At the r²SCAN ΔSCF on r²SCAN+rVV10 geometries level, a surface Ti atom (bonded to 5 N, and to N of the adsorbate; 0.1 Å below the adsorbate-free surface's top heavy atom; one of 2 alike) beside intact adsorbed N2H4 on bare TiN(100) surface (coverage 0.86 × 10¹⁴ cm⁻²) (remark: its lab check passed, but had no case like this) shows a Ti 2p3/2 initial-state shift vs. the substrate line of 0.23 eV.

According to r²SCAN ΔSCF on r²SCAN+rVV10 geometries, a Ti atom (bonded to 4 O, and to O of the surface) of intact adsorbed Ti(OiPr)4 on surface-hydroxylated (0001) α-Al2O3 (areal density of bridging OH = 15.3 nm⁻²) (coverage 0.73 × 10¹⁴ cm⁻²) (remark: not checked against measurements; less sure for a transition metal in a compound) has an initial-state part of the Ti 2p3/2 shift (relative to Ti bonded to 4 O in gaseous Ti(OiPr)4) of 0.68 eV.

According to r²SCAN ΔSCF on r²SCAN+rVV10 geometries, a Ti atom (in C6H18N3Ti; bonded to 3 N, and to O of the surface) of reacted Ti(NMe2)4 (split into C6H18N3Ti (on O and Zn) and C2H6N (on Ga)) on bare, unpassivated amorphous InGaZnO4 (coverage 0.86 × 10¹⁴ cm⁻²) (remark: not checked against measurements; one small patch, and a learned potential made the glass; other products may be lower; less sure for a transition metal in a compound) has an initial-state part of the Ti 2p3/2 shift (relative to Ti bonded to 4 N in gaseous Ti(NMe2)4) of 2.99 eV.

According to r²SCAN ΔSCF on r²SCAN+rVV10 geometries, a Ti atom (in Cl2HOTi; bonded to O and 2 Cl, and to 2 O of the surface) of the adsorbed product of the step O-TiCl3* + H2O → O-TiCl2(OH)* + HCl (earlier: TiCl4 binds at O-H and loses Cl as HCl) on hydroxylated anatase TiO2(001) at a terminal OH coverage of 4.7 nm⁻² (coverage 0.78 × 10¹⁴ cm⁻²) (remark: not checked against measurements; the real surface's full reconstruction is left out; the product may have lower forms; less sure for a transition metal in a compound) has a Ti 2p3/2 CLS in the initial-state approximation, relative to Ti bonded to 4 Cl in an isolated TiCl4 molecule of -0.33 eV.

According to r²SCAN ΔSCF on r²SCAN+rVV10 geometries, a Ti atom (bonded to 4 Cl, and to O of the surface) of intact adsorbed TiCl4 on clean m-HfO2(-111) (coverage 0.76 × 10¹⁴ cm⁻²) (remark: not checked against measurements; less sure for a transition metal in a compound) has a Ti 2p3/2 CLS in the initial-state approximation, relative to Ti bonded to 4 Cl in an isolated TiCl4 molecule of -0.07 eV.